Simulation summary

1. LaGaAl3 in I4mm, (100) surface, 4.3 Å film: GGA-PBEsol (remark: doubtful) DOS near E_F (about ±0.2 eV) 0.676 states/eV per atom